Calculated properties

- SiGe in R-3m, -2% uniaxial strain along [11-20]: HSE03 computed band gap 0.65 eV; vs lab value: Si0.5Ge0.5 (alloy, amorphous): optical gap 1.45 eV (film, hydrogenated a-Si,Ge:H, about 50 at.% Ge, glow discharge, Tauc plot)
- Fe3SSe2 in P4/nmm, #129, (001) plane strained biaxially by +1.6%, remaining dimensions unchanged: LDA D(E) averaged from about 0.4 eV below to about 0.4 eV above E_F 0.702 states/eV per atom, largest local magnetic moment (spin contribution) 0.000 μ_B
- spinel Sn3N4 in Fd-3m: PET-OMAD-S (machine-learned potential) formation energy 0.04 eV atom⁻¹
- HfGeSn3S5Se5 in P3m1: PET-OMat-S+D3(BJ) (machine-learned potential) bulk modulus B 36 GPa
- Mn5Se8 in C2/m, #12: PBEsol average Se-site bond length (first coordination sphere) 2.431 Å
- Al3As2Sb in I-4m2, #119: AM05 single-crystal elastic constant C13 47.12 GPa, single-crystal elastic constant C33 94.40 GPa, single-crystal elastic constant C44 44.75 GPa, Poisson's ratio from the Hill-averaged bulk and shear moduli 0.265, empirically estimated Vickers hardness 5.346 GPa, polycrystalline longitudinal sound velocity 5.328 km/s
- ilmenite-type NaNbO3, ε_[11-20] = +2%, uniaxial: PET-OMat-S (machine-learned potential) strain energy E_s 2.209 meV/atom, uniaxial stress (tension positive) 2.632 GPa
- Sn2Ge2SSe7 in Cm, +3% uniaxial strain along [001]: PBE+D3(BJ) volume 23.7 Å^3/atom